[HSE06 + Boltzmann transport with a constant mean free path] YPt2Si in Pnma, r2SCAN structure, axes c < b < a (remark: not checked against measurements): transverse orbital magnetoresistance Δρ/ρ (averaged over three axes, with field times mean free path at 100 T nm) = 1.7 %, transverse orbital magnetoresistance Δρ/ρ (averaged over three axes, with field times mean free path at 1000 T nm) = 51 %, longitudinal orbital magnetoresistance Δρ/ρ (averaged over three axes, with field times mean free path at 100 T nm) = 1.1 %, longitudinal orbital magnetoresistance Δρ/ρ (averaged over three axes, with field times mean free path at 1000 T nm) = 25 %
[scalar-relativistic ωB97M-V] Xe–Ba pair (neutral atoms, isolated), lowest electronic state found, head-on collision, by centre-of-mass energy (remark: not checked against measurements): distance of closest approach (at 1000 eV) = 0.756 Å, distance of closest approach (at 3000 eV) = 0.539 Å